{"compound": "rhombohedral LaVAl₂", "space_group": "R3̄m, No. 166", "method": "r2SCAN", "formation energy [eV/atom]": -0.36}
{"compound": "Cs4NaPbNS3", "space_group": "P1", "method": "r2SCAN", "formation energy [eV/atom]": -0.98}
{"compound": "Cu2CdGeSe2S2", "space_group": "C2", "method": "r2SCAN", "formation energy [eV/atom]": -0.47}
{"compound": "SrIn2ZrN4", "space_group": "R-3m", "method": "r2SCAN", "formation energy [eV/atom]": -0.65}
{"compound": "tetragonal MgAu", "space_group": "P4₂/mmc, No. 131", "method": "r2SCAN", "formation energy [eV/atom]": -0.54}
{"compound": "trigonal MgFe₃Al₂", "space_group": "P3̄m1, No. 164", "method": "r2SCAN", "formation energy [eV/atom]": -0.03}
{"compound": "triclinic Ag₄Cu₅O₁₀", "space_group": "P1̄, No. 2", "method": "SCAN", "formation energy [eV/atom]": -0.50}
{"compound": "orthorhombic MnZrO₃", "space_group": "Pnma, No. 62", "method": "r2SCAN+U", "formation energy [eV/atom]": -3.03}
{"compound": "tetragonal TlCuF₃", "space_group": "I4/mcm, No. 140", "method": "r2SCAN", "formation energy [eV/atom]": -1.91}
{"compound": "trigonal Cr₂Si", "space_group": "P3̄m1, No. 164", "method": "r2SCAN", "formation energy [eV/atom]": -0.11}
{"compound": "HfSbPS6", "space_group": "P-1", "method": "r2SCAN+rVV10", "formation energy [eV/atom]": -0.79}
{"compound": "orthorhombic TeS₇", "space_group": "P2₁2₁2₁, No. 19", "method": "r2SCAN+rVV10", "formation energy [eV/atom]": 0.03}
{"compound": "LaGeNbSe5", "space_group": "P1", "method": "r2SCAN+rVV10", "formation energy [eV/atom]": -1.15}
{"compound": "orthorhombic PdGeAs₂", "space_group": "Pbcn, No. 60", "method": "r2SCAN+rVV10", "formation energy [eV/atom]": -0.23}
{"compound": "tetragonal Ba₃Zr₂S₇", "space_group": "P4₂/mnm, No. 136", "method": "r2SCAN+rVV10", "formation energy [eV/atom]": -2.21}
{"compound": "monoclinic CaLaMo₂O₇", "space_group": "C2/c, No. 15", "method": "r2SCAN+U", "formation energy [eV/atom]": -2.77}